Calculated properties

| Crystal | Symmetry | Method | Remark | Result |
|---|---|---|---|---|
| TaIr3 | P63/mmc | vdW-DF3-opt1 | - | theoretical bandgap energy 0.0 eV |
| trigonal AgLaK<sub>2</sub>I<sub>6</sub> | P-3m1 | PET-MAD-S 1.6 (machine-learned potential) | - | heat of formation -1.5 eV atom⁻¹ |
| tetragonal BaClBr | P4/nmm | DFT (r2SCAN) | - | V/N 36 Å^3/atom |
| Li2YLuSeS3 | Pm | DFT (PBEsol) | - | heat of formation -1.8 eV atom⁻¹ |
| tetragonal FeMnTe<sub>2</sub> | P-4m2 | hybrid DFT (HSE06) | - | theoretical bandgap energy 0.0 eV |
| orthorhombic InNbO<sub>4</sub> (indium orthoniobate) | Pnc2 | DFT (r2SCAN) | - | lowest ω<sub>opt</sub>(Γ) (< 0 if imaginary) 128.1 cm-1; mean phonon thermal conductivity κ<sub>ph</sub> at a temperature of 300 K 8.409 W m⁻¹ K⁻¹; orientation-averaged phonon thermal conductivity at 300 K for isotopically pure material 8.414 W m⁻¹ K⁻¹ |
| rhombohedral PtLa<sub>2</sub>Ba | R3m | DFT (PBEsol) | without LO-TO splitting | top zone-centre optical mode 122 cm-1 |
| hexagonal ZnCsP | P6<sub>3</sub>/mmc | DFT (PBEsol) | without LO-TO splitting | top zone-centre optical mode 315 cm-1 |